Simulation summary

1. clean rutile SnO$_2$ (110) surface, ordered monolayer of C6H6O (R-OH → RO* + H*, R = phenyl, H* on a surface anion), 2-molecule cell, 4.66 molecules/nm²: rev-vdW-DF2 (remark: this kind of calculation missed its lab check; sensitive to the slab's thickness; such tilts were far too large) average angle between the molecular tails and the surface normal 19.5 degrees
2. bare TiC(100), ordered monolayer of the thiol C4H10S (R-SH → RS* + ½ H2, R = butyl), 4.29 molecules per nm², 2 per cell: rev-vdW-DF2 (remark: this kind of calculation missed its lab check; such tilts were far too large) average angle between the molecular tails and the surface normal 27.5 degrees
3. pristine (10$\bar{1}$0) face of GaN, ordered monolayer of the sulfonic acid C12H26O3S (R-SO3H → RSO3* + H*, R = dodecyl, H* on a surface anion), 2-molecule cell, 4.06 molecules/nm²: rev-vdW-DF2 (remark: this kind of calculation missed its lab check; such tilts were far too large) average angle between the molecular tails and the surface normal 44.5 degrees